First-principles data

- Ba1 P2 Si1 (C2/c, No. 15), light: sun, lifetime: 1, gap: HSE06, bands: semilocal: AMSET (on r2SCAN's bands) μ_n in the cell 31.1 cm²/Vs, hole mobility in the cell 2.1 cm²/Vs